Computed values

According to GFN1-xTB (tight binding), InGa2P2As (I-4m2) (+2.4% biaxial strain in the (001) plane) has a V/N of 24.1 Å³/atom. At the optB88-vdW level, ZnInAl3 (Cm) shows a D(E) averaged from about 0.2 eV below to about 0.2 eV above E_F of 0.413 states/eV per atom. According to LDA, SrCdNBr (R-3m) has a lowest zone-center optical phonon frequency (negative if imaginary) of 25.95 1/cm. At the GGA-PBEsol level, Au2Al (C2/m) (remark: without LO-TO splitting) shows a highest-frequency Γ mode without LO–TO splitting of 295 1/cm. According to BEEF-vdW, CaBi2HfO6 (R3) has a CBM effective mass of 0.93 m₀. At the r2SCAN+rVV10 level, Ti2AlN (P63/mmc) shows a D(E) averaged from about 0.2 eV below to about 0.2 eV above E_F of 0.443 states/eV per atom. At the LDA level, sodium bisulfide (I4/m) ((001)-plane biaxial strain: +1.2%) shows a V/N of 16.0 Å³/atom. According to r2SCAN+SOC, MoVC (I-42d) has an enthalpy of formation of -0.28 eV/atom.